Computed values

Ni₄TiGeO₈ [F4̄3m] by r²SCAN -> magnetic moment 0.00 μ_B/atom
CdInPSe [Pmn2₁] by r²SCAN -> volumetric mass density 5.15 g/cm^3, decomposition energy (negative if stable) 14 meV per atom, cohesive energy 2.90 eV atom⁻¹
Hf7ZrO16 [P1], (100) surface by r²SCAN+rVV10 -> surface energy per unit area 1.68 J/m^2
SrPbGeO₄ [P2₁2₁2₁] by HSE06 -> calculated energy band gap 4.75 eV
ScZr₃O [Pm3̄m], nitrogen interstitial (Nᵢ) by r²SCAN -> binding energy Eb of one inserted N atom 3.78 eV, relaxation volume of one N interstitial 4.3 Å^3, difference in total cell magnetic moment (with minus without one interstitial N atom) 0.00 μB
TiGe (211) [Pnma] by r²SCAN -> surface energy per unit area 1.39 J/m^2
Al2GeS [I-42d], (102) surface by r²SCAN -> surface energy per unit area 0.82 J/m^2
Ba3Ti3O8 [Cmcm] by r²SCAN -> volume 14.4 Å³ per atom
xenotime-type lutetium phosphate by HSE06 -> calculated energy band gap 8.03 eV; vs expt.: band gap = 8.3 eV
mullite-type YMn₂O₅ by a search for hops corrected in HSE06 (with a learned potential, which alone relaxed some or all structures) -> HSE06 migration energy for three-dimensional vacancy-mediated O diffusion 1.89 eV
Pt13B2 [P-1], interstitial C by r²SCAN -> binding energy Eb of one inserted C atom -1.54 eV, relaxation volume of one C interstitial 6.3 Å^3, difference in total cell magnetic moment (with minus without one interstitial C atom) 0.00 μB
CaCd15Zn16Se32 [I-4m2] by HSEsol -> magnetic moment 0.00 μ_B/atom
RbCo₂Al₉ (112̄0) [P6/mmm], non-spin-polarized by r²SCAN -> surface energy per unit area 1.31 J/m^2
Hf₃GaN (011) [Cmcm] by r²SCAN -> electron work function 3.74 eV
Sr₆Nb₂O₁₁ (001) [P1] by r²SCAN -> surface energy per unit area 1.00 J/m^2
hafnium monofluoride (HfF) [Fm3̄m] by r²SCAN -> volumetric mass density 11.40 g/cm^3, cohesive energy 4.75 eV atom⁻¹, density of states at the Fermi energy 0.647 per eV per atom